Calculated properties

gaseous Cu(nacnac)(CNMe), name: (N,N'-dimethyl-2,4-pentanediiminato)(methyl isocyanide)copper by PBE0-D3(BJ)//ωB97X-D3(BJ) (remark: not checked against measurements; the ion is at best metastable) => anion vertical detachment energy 0.62 eV